We ran B3LYP-D4/C-PCM with 12 explicit outer waters on aqueous [Ni(SO4)(OH)(H2O)4]⁻ (octahedral, triplet, ligand bound by 1 sulfuryl O; ligand, in any protonation state: sulfate) and found that its mean bond length from Ni to the ligand's sulfuryl O is 2.109 Å, its mean Ni–O(hydroxido) bond length is 2.012 Å, its mean nickel–oxygen distance for inner-sphere water ligands is 2.137 Å, its number of H-bonds donated by the solute to the outer waters is 7 and its hydrogen-bond number NHB (donor: outer waters, acceptor: solute) is 10.